First-principles data

* K3NaTe2O6 [P-3, trigonal]: PBE conduction-band effective mass 1.20 m0
* Pb3MgSnS5 [I4mm, tetragonal], under biaxial strain of +1% in the (100) plane: PBEsol conduction-band effective mass 0.24 m0
* Al2PAs [R3m], +3% uniaxial strain along [0001]: r2SCAN+D4 conduction-band effective mass 0.32 m0
* SnHfO3 [R-3, rhombohedral], under biaxial strain of -3% in the (0001) plane: rev-vdW-DF2 conduction-band effective mass 0.98 m0
* gallium telluride, ultrathin sheet, fixed GaSe cell: MS2 conduction-band effective mass 0.27 m0
* SnGeO2 [P4/nmm], +1.6% biaxial strain in the (001) plane: LDA (VWN) conduction-band effective mass 0.29 m0
* AgLi3H8N4 [I-4, tetragonal], +3% biaxial strain parallel to (001), zero out-of-plane strain: PBEsol conduction-band effective mass 0.50 m0
* ordered Ge0.25Si0.75 [P3, trigonal]: mBJ (remark: doubtful) conduction-band effective mass 0.31 m0
* Hf3GeO8 [P2/m, monoclinic], at 3 GPa: PBE conduction-band effective mass 0.54 m0
* Cs2SiTe4 [P-1, triclinic]: PBE conduction-band effective mass 1.06 m0
* MgSnBr6, ultrathin sheet: LDA+U (remark: doubtful) conduction-band effective mass 0.82 m0
* Li2Ga2SiGe3O12 [P1, triclinic]: RPBE conduction-band effective mass 0.38 m0
* ordered Ge0.25Sn0.75O2 [C2/m, monoclinic]: PBE (remark: doubtful: the gap is so narrow that the bands may be inverted) conduction-band effective mass 0.13 m0
* CuGaSSe [Cc, monoclinic]: PBE+D3 conduction-band effective mass 0.07 m0
* thortveitite-type indium germanate: TPSS conduction-band effective mass 0.24 m0
* SnGeSi2O8 [P1, triclinic], under biaxial strain of +2.4% in the (001) plane: PW91 conduction-band effective mass 0.68 m0
* titanium dioxide [P6222, hexagonal]: SCAN conduction-band effective mass 1.23 m0; vs experiment: TiO2 (anatase, I41/amd): electron mass 1 m_e (approximate)
* β-GaSe [P63/mmc], at 1 GPa: PBE+D3(BJ) (remark: doubtful) conduction-band effective mass 0.10 m0; vs experiment: GaSe (hexagonal, P63/mmc) at ambient pressure: electron mass 1.6 m_e (along c)
* Ti2SnO6 [C2, monoclinic], under biaxial strain of -1% in the (001) plane: r2SCAN conduction-band effective mass 1.87 m0
* InGa2Al2As5 [I-4m2, tetragonal]: revPBE conduction-band effective mass 0.03 m0
* K2Ca2AsSb [P4mm, tetragonal]: PBEsol conduction-band effective mass 0.24 m0
* GeSi2N4 [P21/m, monoclinic], ε_[001] = -0.5%, uniaxial: PBE conduction-band effective mass 0.42 m0
* ordered W0.25Mo0.75O3, ultrathin sheet, -1% equibiaxial in-plane strain: GLLB-SC conduction-band effective mass 0.57 m0
* ordered Hf0.75Zr0.25O2 [Amm2, orthorhombic], ε_[100] = -0.8%, uniaxial: PBEsol conduction-band effective mass 0.82 m0
* GeSi2O6 [C2, monoclinic], under biaxial strain of +1.5% in the (100) plane: LDA conduction-band effective mass 0.56 m0
* rock-salt LiCl [Fm-3m], +0.8% biaxial strain in the (110) plane: rSCAN conduction-band effective mass 0.47 m0
* InAl2SbAs2 [Imm2]: r2SCAN conduction-band effective mass 0.09 m0
* MgCdZn3S5 [R3m, rhombohedral]: PBEsol conduction-band effective mass 0.17 m0
* ferroelectric orthorhombic zirconium dioxide, under biaxial strain of +1% in the (001) plane: PBEsol (remark: doubtful) conduction-band effective mass 2.01 m0
* Sr2TiZrO6 [I4/m, tetragonal]: PBEsol (remark: doubtful) conduction-band effective mass 0.76 m0
* HfGeO4 [P21212]: PBE conduction-band effective mass 0.45 m0
* ordered Ga0.5Al0.5N [P3m1, trigonal], +2.4% biaxial strain parallel to (0001), zero out-of-plane strain: PBEsol conduction-band effective mass 0.22 m0